DFT results

Gd2Ag2In [P4/mbm]
functional: HSEsol
average volume per atom: 24 Å3/atom

Ta2MoPd9 [P4/mmm]
functional: DFT (PBEsol)
net spin moment: 0.3 μB/atom

ZnGeS3 [R-3]
functional: HSE06 hybrid DFT
average volume per atom: 21 Å3/atom

KPrCdSe3 [Cmcm]
functional: HSE06 hybrid DFT
largest atomic spin magnetic moment: 2.000 μ_B

CuTlSeS [P-4]
functional: WC
DOS near EF (about ±0.4 eV): 0.196 states/eV per atom

Hf2N2Se [Immm]
functional: DFT (PBEsol)
remark: doubtful
me*: 0.40 mₑ

SrGa2As2 [P6_3/mmc], on the lattice of SrGa2P2
functional: HSE06 hybrid DFT
calculated direct band gap: 0.940 eV

BiBr3 [R-3]
functional: r2SCAN meta-GGA
me*: 0.76 mₑ